[r²SCAN] reduced-density amorphous InGaZnO₄ (ρ = 5.24 g cm⁻³), O atom (bonded to 1 In and 3 Zn; 3.98 Å from the defect) at interstitial H (charge +1; as a hydroxyl; nearest metals Zn at 2.4 Å, Zn at 2.4 Å, In at 2.7 Å, In at 2.7 Å and In at 2.7 Å) (remark: not checked against measurements; a learned potential made the glass; without the cell's charged background, about 0.2 eV higher per unit of positive charge; with the core hole its sign may differ): O 1s binding energy shift in the initial-state approximation, relative to the O mean in the pristine film = 0.09 eV, change in the atom's initial-state O 1s binding energy on introducing the defect = 0.17 eV